Relaxed structures from a DFT study of the gas-phase abstraction Cu(dmap)2 + CH3 → Cu(CH3N(CH3)CH2C(CH3)O)(dmap) + CH4; dmap: 1-dimethylamino-2-propoxide

They can include metastable forms and fragments. Learned potentials proposed many of the starting structures.

A free molecule (10 C, 1 Cu, 23 H, 2 N and 2 O atoms, singlet), relaxed in ωB97X-D3(BJ):
38
pbc="F F F"
Cu -0.56 -0.634 0.098
C 0.39 3.009 1.834
H 0.213 2.545 2.818
H 1.468 3.215 1.749
H -0.154 3.97 1.79
C -0.032 2.041 0.721
H 0.144 2.577 -0.248
O 0.666 0.854 0.776
C -1.554 1.799 0.826
H -1.771 1.444 1.847
H -2.133 2.73 0.652
N -2.023 0.743 -0.104
C -3.393 0.342 0.227
H -3.43 -0.034 1.259
H -4.096 1.194 0.137
H -3.721 -0.458 -0.452
C -1.959 1.204 -1.5
H -0.921 1.43 -1.771
H -2.32 0.406 -2.164
H -2.582 2.108 -1.647
C 2.962 0.519 -1.418
H 2.673 1.25 -0.643
H 3.005 1.001 -2.403
H 3.943 0.099 -1.146
C 1.88 -0.525 -1.387
O 0.994 -0.579 -2.219
C 1.97 -1.506 -0.223
H 2.24 -0.91 0.659
H 2.79 -2.226 -0.43
N 0.707 -2.206 0.064
C 0.764 -2.776 1.419
H -0.186 -3.283 1.639
H 0.913 -1.966 2.146
H 1.589 -3.51 1.513
C 0.437 -3.265 -0.92
H 1.232 -4.036 -0.895
H 0.383 -2.825 -1.922
H -0.526 -3.74 -0.684

The reactants' complex (11 C, 1 Cu, 27 H, 2 N and 2 O atoms, singlet), relaxed in ωB97X-D3(BJ):
43
pbc="F F F"
Cu 0.061 -0.865 -0.2
C -0.876 0.941 -3.726
H -0.309 1.581 -4.422
H -1.716 1.524 -3.316
H -1.293 0.094 -4.291
C 0.009 0.425 -2.594
H 0.845 -0.144 -3.058
O -0.751 -0.405 -1.765
C 0.614 1.6 -1.804
H -0.219 2.223 -1.441
H 1.243 2.234 -2.464
N 1.358 1.124 -0.64
C 2.671 0.593 -0.986
H 3.097 0.083 -0.11
H 2.587 -0.139 -1.798
H 3.366 1.396 -1.311
C 1.488 2.11 0.42
H 0.502 2.518 0.682
H 1.909 1.624 1.313
H 2.144 2.958 0.133
C 0.732 -1.403 3.752
H 1.293 -0.458 3.841
H 1.454 -2.232 3.785
H 0.052 -1.496 4.615
C -0.029 -1.435 2.43
H -0.586 -2.398 2.389
O 0.876 -1.336 1.368
C -1.042 -0.289 2.346
H -0.51 0.655 2.542
H -1.859 -0.389 3.087
N -1.573 -0.216 0.975
C -2.545 -1.28 0.689
H -2.104 -2.263 0.9
H -3.459 -1.161 1.303
H -2.806 -1.236 -0.377
C -2.164 1.08 0.652
H -3.089 1.258 1.232
H -1.449 1.881 0.881
H -2.39 1.102 -0.423
C 1.016 -2.28 -1.062
H 0.401 -3.163 -0.843
H 1.99 -2.338 -0.567
H 1.063 -2.078 -2.137
